DFT results

Calculations on Zn3PI3 (No. 6) (uniaxial strain ε = -3.6% along [100]) with LDA yield a strain energy per atom of 8.191 meV per atom and a uniaxial stress (tension positive) of -2.626 GPa.
Calculations on W2MoPd (No. 123) with HSE06 yield a Debye temperature from elastic constants of 321.0 K.
With r2SCAN, we obtain for AgAlS2 (No. 115) a lowest optical phonon frequency at Γ (imaginary shown as negative) of 63.87 cm-1.
Calculations on Ag2InSn (No. 38) with r2SCAN yield an electronic density of states near the Fermi level (within about 0.2 eV) of 0.331 states/eV per atom, a mean Fermi velocity ⟨v_F⟩ of 10.05 10⁵ m/s, a Voigt–Reuss–Hill shear modulus of 15.54 GPa, a Young's modulus (Voigt–Reuss–Hill average) of 43.18 GPa, a ħω_p (directional average) of 7.106 eV and a direction-averaged ρλ of 11.30 10⁻¹⁶ Ω m².
Calculations on TiW2CN2 (P3m1) with optB86b-vdW yield an electronic density of states near the Fermi level (within about 0.2 eV) of 0.382 states/eV per atom.
With PBEsol, we obtain for Sn2HfGeP4 (No. 8) a lowest optical phonon frequency at Γ (imaginary shown as negative) of -57.92 cm-1.
With PET-OMat-S (machine-learned potential), we obtain for Ga2AlInAs3Sb (Cm) (remark: without LO-TO splitting) a highest optical phonon frequency at Γ of 336 cm-1.
Calculations on InGaPSb (R3m) (on the lattice of InAlPSb) with HISS yield a calculated band gap of 0.0 eV.